Calculated properties

Calculations on ZrGeO4 [Cmmm] (-1.5% biaxial strain in the (010) plane) with HSE06 hybrid DFT yield a theoretical Eg^dir of 3.259 eV. Calculations on MgAg2GeSe4 [I-4] (-0.8% uniaxial strain along [100]) with r2SCAN meta-GGA yield a strain energy per atom of 0.135 meV/atom and a uniaxial stress σ (positive in tension) of -0.207 GPa.